Calculated properties

We ran DFT (PBE) on TaN (space group No. 189) (remark: doubtful: it includes the strain energy of another functional's geometry) and found that its ΔH_f is -1.18 eV/atom. When TaN (phase not stated) is measured, the formation enthalpy is -252.4 kJ/mol (298 K).